{"formula": "La6Mg2CoNi", "sg": "I4/m", "xc": "DFT (r2SCAN)", "remark": "metallic, and in good metals electrons carry most of the heat", "Pugh's ratio B/G": 4.61, "compressional wave velocity [km s⁻¹]": 3.00, "transverse sound velocity [km s⁻¹]": 1.23, "average speed of sound [km s⁻¹]": 1.39, "Debye temperature [K]": 130, "minimum lattice thermal conductivity [W/(m·K)]": 0.30}
{"formula": "Zr4Ru3Ir", "sg": "Pmmm", "xc": "DFT (r2SCAN)", "remark": "metallic, and in good metals electrons carry most of the heat", "Pugh's ratio B/G": 2.71, "compressional wave velocity [km s⁻¹]": 5.33, "transverse sound velocity [km s⁻¹]": 2.65, "average speed of sound [km s⁻¹]": 2.97, "Debye temperature [K]": 342, "minimum lattice thermal conductivity [W/(m·K)]": 0.88}
{"formula": "Y5ScAg4", "sg": "P4/mmm", "xc": "DFT (r2SCAN)", "remark": "metallic, and in good metals electrons carry most of the heat", "Pugh's ratio B/G": 2.10, "compressional wave velocity [km s⁻¹]": 4.16, "transverse sound velocity [km s⁻¹]": 2.25, "average speed of sound [km s⁻¹]": 2.51, "Debye temperature [K]": 255, "minimum lattice thermal conductivity [W/(m·K)]": 0.56}
{"formula": "MgPdCuGa", "sg": "F-43m", "xc": "DFT (r2SCAN)", "remark": "metallic, and in good metals electrons carry most of the heat", "Pugh's ratio B/G": 3.22, "compressional wave velocity [km s⁻¹]": 4.71, "transverse sound velocity [km s⁻¹]": 2.21, "average speed of sound [km s⁻¹]": 2.48, "Debye temperature [K]": 304, "minimum lattice thermal conductivity [W/(m·K)]": 0.86}